Computed values

We ran r2SCAN meta-GGA on MnFe3Si4 [No. 146] and found that its V/N is 11.1 Å3/atom.

When germanium/Ge0.5Si0.5 (substrate: Ge0.9375Sn0.0625(001)) is calculated with HSE06+SOC, the conduction-band offset (Ge0.5Si0.5 minus Ge) is -0.361 eV, the valence-band offset (Ge minus Ge0.5Si0.5) is 0.258 eV, the calculated energy gap of Ge is 0.606 eV and the calculated energy gap of Ge0.5Si0.5 is 0.502 eV.